Computed values

Formula & Symmetry & System & Theory & Remark & Result \\
\hline
(101)-oriented alpha-cristobalite SiO$_2$ with a silanol number of 4.9 OH/nm2 (all single silanols) & - & reaction O-WF5* + iPrOH → O-WF4(OiPr)* + HF (co-reactant's ligand exchange; following O-H* + WF6 → O-WF5* + HF; the grafted W is bonded to one O of the surface), periodic cell with a 1.63 nm² cross section & HSE06-D3(BJ)//r2SCAN+rVV10 & - & theoretical pre-reaction bandgap of the thin slab with surface states included 4.51 eV; vacuum-aligned highest occupied eigenvalue of the initial slab -9.41 eV; slab LUMO energy relative to vacuum before the reaction step -4.90 eV; theoretical thin-slab band gap including surface states at the transition state 4.62 eV; theoretical band gap of the thin slab after the reaction step (surface states included, any gas-phase product removed) 4.94 eV; E$_{HOMO}$ (slab, vs. vacuum, after reaction, any gas product removed) -8.92 eV \\
the aqueous oxidation of the Ge-Ge bond of Ge(GeH3)(OH)2-GeH3 (a cluster model of germanium) by Br2 & - & 3 further explicit waters, etchant at 1 mol/L, one-step oxidation & ωB97M-V/SMD//B3LYP-D4 & this method missed its lab check; ωB97M-V's barriers for Ge and SiGe are far above those from measured etch rates & ΔG‡ at 25 °C (maximum rise in G from the reactants or any prior minimum) 84.1 kJ/mol; log10 of the Eyring rate constant per bond (s⁻¹) at 25 °C and 1 M etchant -1.9; common logarithm of the per-bond second-order rate constant k$_2$ in L mol⁻¹ s⁻¹ (Eyring theory, 25 °C, infinite dilution) -1.9 \\
monoclinic ZrO$_2$ & - & substitutional Ir on the Zr site, charge +3, spin 2, about C1 symmetry, nucleus: O with 1 Ir at 1.86 Å and 2 Zr at 2.20 to 2.26 Å, 1.86 Å from the atom with the most spin & r2SCAN on HSE06 geometries & - & ¹⁷O quadrupole coupling constant -4.75 MHz; ∫(ρ↑ − ρ↓) dV over the atom's Voronoi cell 0.307 electrons \\
Ti & P6$_3$/mmc, No. 194 & Mg_Ti at the unstable stacking fault along the 1/3[$\bar{1}$2$\bar{1}$0] slip path on (10$\bar{1}$0) & RPBE on r2SCAN geometries & not checked against measurements & E$_{seg}$ at the site nearest the fault plane, negative for binding -0.093 eV; E$_{seg}$ at the most stable site near the fault, negative for binding -0.084 eV \\
atomic H adsorbed on Al/Rh-terminated RhAl(110) precovered with 3.0 AlCl per nm² & - & simulation cell of 1.01 nm² in the surface plane & r2SCAN+rVV10//rev-vdW-DF2 & the same calculation in rev-vdW-DF2 missed its lab check on clean surfaces; the search may have missed a lower arrangement of the layer & formation energy referenced to gas-phase H$_2$ -0.56 eV; shift in adsorption energy vs. the clean surface (positive if weaker) 0.04 eV \\
corundum (Al$_2$O$_3$) & - & substitutional Zn on the Al site, net magnetization 1 μB (q = 0), 0 μB (q = -1) & HSE06 hybrid DFT & - & E(0/-) - E$_{VBM}$ 1.02 eV; E$_{CBM}$ - E(0/-) 7.10 eV \\
beta-Ga2O3 & C2/m & Hf on Ga's site next to a vacancy of Ga, on the Ga site with 4 O neighbours at a mean 1.84 Å and the Ga site with 4 O neighbours at a mean 1.84 Å, net spin 2 μB at charge +2 and 1 μB at charge +1 & DD-r2SCAN & one charge is never the lowest (negative U); the pair isn't bound at some charges; such values missed their lab check & vertical luminescence energy for conduction-band electron capture, initial defect charge +2 0.87 eV; vertical photoionization energy for electron emission from charge state +1 5.18 eV \\
the reaction AlCpI2* → AlCpI* + I* on Al/Co-terminated CoAl(110) & - & - & r2SCAN+rVV10//rev-vdW-DF2 & the same calculation in rev-vdW-DF2 missed its lab check; a bond is so stretched that an adsorbate may be little more than its pieces; an adsorbate's ring lies on the surface, and has nearly left its metal; close to its periodic image, so may depend on the cell's size; the slab's lower magnetic state isn't used & energy barrier for the surface reaction from the adsorbed initial state 0.57 eV \\
Pca2₁ Hf$_{0.5}$Zr$_{0.5}$O$_2$ with 3.12% Sr on cation sites, compensated by vacancies on 1.56% of O sites & - & coherent with the (001) plane of the polar phase at -2% biaxial strain, in its own most stable orientation, one SQS supercell (Zr$_{16}$Hf$_{15}$SrO$_{63}$) & r2SCAN+rVV10 & - & mean q$_B$(Sr) 1.59 e; mean q$_B$(Hf) 2.72 e; mean q$_B$(Zr) 2.68 e; mean q$_B$(O) -1.35 e \\
dissociation of adsorbed SiBr$_2$ to adsorbed SiBr and Br on Sc/Si-terminated ScSi(010) (unit cell with c < a < b) & - & - & harmonic transition-state theory on rev-vdW-DF2 & this method missed its lab check on barriers; an adsorbate has partly split; no saddle was found on the path & log10 k$_b$ (s⁻¹ per site, unit coverages) at 300 °C 1.9 \\
HfZrO$_4$ & P2$_1$, No. 4 & interstitial Li, ordered phase of the alloy & r2SCAN with HSE06 band edges & the carriers may be the host's own; a lower state may be missing; a further charge may be stable & maximum stable charge state, q$_{max}$ 1 e; lowest stable charge state 0.00 e \\
germanium-doped cubic BN (space group F-43m), 6.25% N-site substitution, 5.3×10²¹ cm⁻³ & - & ordered neutral dopants, r2SCAN lattice parameters of the pristine host, site symmetry -43m, spin-orbit coupling neglected & HSE06 on r2SCAN geometries & not checked against measurements; another form is close in energy, and other methods may prefer it; its carriers are neither clearly free nor bound; the valence band edge is ill-defined & theoretical band center of the lowest spin-minority impurity band in the band gap, measured from the valence band maximum 2.10 eV; theoretical lower band edge of the lowest impurity band in the minority-spin channel inside the gap, above the valence-band top 1.78 eV; theoretical top of the lowest impurity band in the minority-spin channel in the band gap, measured from the valence band maximum 2.85 eV; fractional occupancy of the lowest in-gap impurity band in the minority spin channel 89 %; share on Ge of the lowest minority-spin impurity band in the gap 36 %; fraction of the lowest minority-spin in-gap impurity band localized on the neighbors of Ge 30 % \\
NH$_3$-assisted hydrolysis of the Si–H bond in SiH$_3$-H in aqueous solution & - & 3 added explicit waters, c(etchant) = 1 mol/L, along the associative path & PBE0-D3(BJ)/SMD//B3LYP-D4 & this method missed its lab check; rough, as its top isn't a saddle & ΔG‡ at 25 °C (maximum rise in G from the reactants or any prior minimum) 88.9 kJ/mol; log10 of the Eyring rate constant per bond (s⁻¹) at 25 °C and 1 M etchant -2.8 \\
the reaction SiH4* → SiH3* + H* on Si-terminated tetragonal MoSi2(112) precovered with 3.6 (Cp) per nm² & - & 1.65 nm² cell & rev-vdW-DF2 & not checked against measurements; the layer rearranges into a higher form than its reference, and a lower one may exist; the search may have missed a lower arrangement of the layer & ΔE$_{rxn}$ (species adsorbed separately) -0.24 eV \\
bare Cu(111) & - & N atom (bonded to 2 C and As; one of 2 alike) of intact adsorbed As(NMe2)3, coverage 1.14 per nm² & r2SCAN on r2SCAN+rVV10 geometries & - & net Bader charge of the nitrogen atom in the ground state -1.28 e; range of initial-state N 1s core-level shifts among like atoms (max − min) 0.06 eV \\
amorphous In-Ga oxide (In:Ga = 1:5) & - & Ga atom (neighbours O at 1.86, 1.86 and 1.87 Å; H at 1.55 Å; nearest metal Ga at 3.23 Å; 1.55 Å from the defect) at an O vacancy holding one H (charge +1; as H on metal; the missing O was bonded to 1 In and 2 Ga; nearest metals Ga at 1.7 Å, In at 2.2 Å, Ga at 2.8 Å, Ga at 3.0 Å and Ga at 3.3 Å) & LAK ΔSCF on r2SCAN geometries & not checked against measurements; a learned potential made the glass; includes a lasting rearrangement of the glass; without the cell's charged background, about 0.2 eV higher per unit of positive charge & XPS chemical shift ΔE$_b$ of the Ga 2p level relative to its mean in the defect-free film -0.51 eV \\